- ScPtSn in No. 190: DFT (r2SCAN) E_f -1.08 eV atom⁻¹
- LiSrInO₃ in No. 11: DFT (r2SCAN) average atomic basin volume of lithium from Bader analysis 2.5 Å3, average atomic basin volume of strontium from Bader analysis 16.9 Å3, average atomic basin volume of indium from Bader analysis 12.2 Å3, average atomic basin volume of oxygen from Bader analysis 15.5 Å3
- Pd₃InP in No. 1: DFT (r2SCAN) palladium 4d occupation number per atom 9.2, barycentre of the filled part of the Pd 4d band referenced to the Fermi energy -3.37 eV, indium 5s occupation number per atom 1.2, barycentre of the filled part of the In 5s band referenced to the Fermi energy -5.93 eV, indium 5p occupation number per atom 1.9, barycentre of the filled part of the In 5p band referenced to the Fermi energy -3.51 eV
- Rb₆AmO₆ in No. 148: DFT (r2SCAN) mean atomic volume 21.5 A^3/atom
- Eu₃RuO₇ in No. 63: DFT (r2SCAN) europium 5d occupation number per atom 1.1, centroid of the occupied Eu 5d PDOS (E_VBM = 0) -3.08 eV, europium 4f occupation number per atom 6.2, centroid of the occupied Eu 4f PDOS (E_VBM = 0) -0.99 eV, ruthenium 4d occupation number per atom 5.5, centroid of the occupied Ru 4d PDOS (E_VBM = 0) -4.13 eV
- ScNi2Sn in P63/mmc: DFT (r2SCAN) wavelength of the reflectance dip 490 nm, dip reflectance 40 %
- YSc₂Al₆ in No. 191: DFT (r2SCAN) unscreened plasma frequency 4.58 eV, √⟨v_F²⟩ 6.73 ×10⁵ m/s, figure of merit ρ_0λ 16.4 ×10⁻¹⁶ Ω m², minimum plasma energy ħω_p 3.79 eV, maximum plasma frequency 5.86 eV, ρλ product along the best axis 10.2 ×10⁻¹⁶ Ω m²
- La2Se5 in Cmcm: r2SCAN+rVV10 L* (CIELAB colour) 78, CIELAB a* 0.00, CIELAB b* (+ yellow, − blue) 43, chroma (C*_ab) 43